First-principles data

Ca2Cu6Pt7AuO24 in P-1 / Slack's formula on r2SCAN+U's elastic constants / lattice thermal conductivity estimated with the Slack equation at 300 K 2.4 W m-1 K-1
cesium uranate in I4/mmm / Slack's formula on r2SCAN+rVV10's elastic constants / lattice thermal conductivity estimated with the Slack equation at 300 K 2.2 W m-1 K-1
MoAs23Te12Se24 in P1 / Slack's formula on r2SCAN+rVV10's elastic constants / lattice thermal conductivity estimated with the Slack equation at 300 K 0.7 W m-1 K-1
TiV2O7 in Pa-3 / Slack's formula on r2SCAN's elastic constants / lattice thermal conductivity estimated with the Slack equation at 300 K 2.9 W m-1 K-1
CaBe2As2 in P-3m1 / Slack's formula on r2SCAN+rVV10's elastic constants / lattice thermal conductivity estimated with the Slack equation at 300 K 23.9 W m-1 K-1
ThAl4C4 in I4/m / Slack's formula on r2SCAN's elastic constants / lattice thermal conductivity estimated with the Slack equation at 300 K 31.5 W m-1 K-1